Simulation summary

O3-type sodium chromium disulfide (space group #166) was studied in PBE (remark: doubtful), where its electron effective mass equals 0.52 electron masses. TiSi6C7 (space group #160) was studied in rSCAN, where its electron effective mass equals 0.98 electron masses. InAl2As3 (space group #156) (at the lattice parameters of InAl2P3) was studied in PBE, where its electron effective mass equals 0.32 electron masses. Within PBEsol, TaNbV2O10 (space group #75) (remark: doubtful) is found to have an electron effective mass of 0.93 electron masses. Sn3GeO8 (space group Immm) (+1.5% biaxial strain in the (100) plane) was studied in PBEsol, where its electron effective mass equals 0.18 electron masses. Within PBEsol, CaPbHf2O6 (space group #123) is found to have an electron effective mass of 0.62 electron masses. Within PBEsol, GeZr2TiO8 (space group #12) is found to have an electron effective mass of 0.71 electron masses. Within r²SCAN+rVV10, Ge2BiSbTe5 (space group R3m) (remark: doubtful: the gap is so narrow that the bands may be inverted) is found to have an electron effective mass of 0.31 electron masses. NaSb (space group P21/c) (-2.4% biaxial strain in the (100) plane, other dimensions held) was studied in r²SCAN+rVV10, where its electron effective mass equals 0.28 electron masses. Pd3Nb2Se8 (space group #55) ((010) in-plane biaxial strain of -3.6%) was studied in PBE (remark: doubtful: the gap is so narrow that the bands may be inverted), where its electron effective mass equals 0.37 electron masses. Within PW91, a two-dimensional (2D) nanosheet of tin selenide (in-plane εxx = εyy = +1%) (remark: doubtful) is found to have an electron effective mass of 0.16 electron masses. BiSbS3 (space group C2) (+3% biaxial strain in the (001) plane) was studied in PBEsol, where its electron effective mass equals 0.36 electron masses. Within PBE, LiNbO2S (space group #9) is found to have an electron effective mass of 0.59 electron masses. Within r2SCAN, monoclinic ZrO2 (space group P21/c) (-1.5% uniaxial strain along [010]) is found to have an electron effective mass of 2.47 electron masses. Cs4ZrSnI12 (space group #166) was studied in rev-vdW-DF2, where its electron effective mass equals 0.44 electron masses. Within r²SCAN+rVV10, HfSiC2 (space group #186) is found to have an electron effective mass of 0.53 electron masses. Within PBE, Pb2HfTiO6 (space group #25) ((100) in-plane biaxial strain of -1.2%) (remark: doubtful) is found to have an electron effective mass of 1.12 electron masses. Within LDA, BaSrTi2O6 (space group I4mm) (+3% shear strain between [001] and [100]) is found to have an electron effective mass of 0.56 electron masses. tin tetrachloride (space group #13) (at the lattice parameters of ZrCl4) was studied in PBE+D3(BJ), where its electron effective mass equals 0.78 electron masses. Within r²SCAN+D3(BJ), AlB7N8 (space group Cm) (at 2 GPa) is found to have an electron effective mass of 1.63 electron masses. Within PBE, YLuAl2O6 (space group #121) is found to have an electron effective mass of 0.73 electron masses. 8H-zinc sulfide (space group #186) was studied in LDA, where its electron effective mass equals 0.17 electron masses. When ZnS (phase not stated) is measured, the electron mass is 0.28 m_e (300 K). Within GFN1-xTB (tight binding), 15R-silicon carbide (+2.4% equibiaxial strain in (0001), other strain components zero) is found to have an electron effective mass of 0.57 electron masses. When unstrained SiC (15R, R3m) is measured, the electron mass is 1 m_e. LaLuAl2O6 (space group #51) ((010) in-plane biaxial strain of -3.6%) was studied in PBE, where its electron effective mass equals 0.72 electron masses. SnSi5Ge6 (space group #6) (uniaxial strain ε = -0.8% along [100]) was studied in GLLB-SC, where its electron effective mass equals 0.27 electron masses. Within PBE, BaCaTiSnO6 (space group #82) is found to have an electron effective mass of 0.72 electron masses. Within PBEsol, scandium tantalate (space group #65) (at the lattice parameters of AlTaO4) (remark: doubtful) is found to have an electron effective mass of 0.68 electron masses. beta-Ge3N4 (space group P63/m) (+1.5% biaxial strain in the (0001) plane) was studied in PBEsol, where its electron effective mass equals 0.22 electron masses. BaCaHf2O6 (space group I-42m) was studied in PBE, where its electron effective mass equals 0.95 electron masses. MgZnSnO4 (space group #74) ((001) in-plane biaxial strain of +3%) was studied in PBEsol, where its electron effective mass equals 0.27 electron masses. SrPbTi2O6 (space group #123) (at the lattice parameters of SrPbSn2O6) was studied in optB88-vdW (remark: doubtful), where its electron effective mass equals 0.69 electron masses. Within rev-vdW-DF2, GeSnF4 (space group #129) is found to have an electron effective mass of 1.24 electron masses.